Task: estimate the r2SCAN result for Ca4YScN4 in P-3m1, no. 164.
Answer: volume 18.9 A^3/atom

Q: What does r2SCAN give for the YIrO5 (11-2) surface in C2/c, no. 15?
A: The surface energy γ is 0.67 J/m².

Task: estimate the r2SCAN result for the chalcopyrite MgSnP2 (103) surface.
Answer: surface energy γ 0.86 J/m²

Q: What does Boltzmann equation in r²SCAN give for Cs2AgIn2GaTe6 in C2/c, no. 15 (temperature: 300)?
A: The Tr(κL)/3 at 300 K from DFT (r2SCAN) and the Boltzmann transport equation is 0.34 W/(m·K), the worst-direction phonon thermal conductivity kph at 300 K (Boltzmann transport, r2SCAN) is 0.21 W/(m·K), the ratio of κL in the most conductive direction to that in the least conductive at 300 K (Boltzmann transport, r²SCAN) is 1.86, the r2SCAN average phonon linewidth-to-frequency ratio at 300 K is 3.5 % and the relative coherence contribution to the lattice thermal conductivity at 300 K (r2SCAN) is 36 %.

Task: estimate the r2SCAN result for the (114) surface of TiTaB2 in I41md.
Answer: surface energy γ 3.35 J/m²

Task: estimate the r²SCAN+rVV10 result for the (01-15) face of Si2O3(CN2) in R32, no. 155.
Answer: surface energy γ 1.34 J/m²

Q: What does r2SCAN give for MgAlB6 in Cmce?
A: The calculated E_gap is 0.67 eV.

Task: estimate the r²SCAN+rVV10 result for ordered SnTe0.25Se0.75 in Pm, no. 6.
Answer: modulus of elasticity in shear 19 GPa and E-modulus 47 GPa

Q: What does r²SCAN+rVV10 give for Tl2PbCr2O8 in R-3m?
A: The volume is 15.5 A^3/atom.

Task: estimate the HSE06, on the structure from r²SCAN+rVV10 result for Ti(SeO3)2 in Pa-3, no. 205.
Answer: electronic contribution to the relative permittivity at the HSE06 level 3.85

Q: What does r²SCAN+rVV10 give for K5InSe4 in Pmn2_1, no. 31?
A: The net magnetization is 0.00 μB/atom.

Q: What does r2SCAN give for Li2HfV6N9 in P6_3/mcm, no. 193?
A: The volume is 8.8 A^3/atom.